DFT results

Compound  Case  Method  Remark  Shortest bond from adsorbate Cl to surface Ir [angstrom]  Shortest bond from adsorbate W to surface Ir [angstrom]  Largest W-Cl bond length change upon adsorption [angstrom]
WCl6 on the bare iridium (111) surface  molecular adsorbate, areal density 0.98 nm⁻²  r2SCAN+rVV10  at best metastable, as a reacted form is lower in r2SCAN+rVV10  2.35  2.33  0.309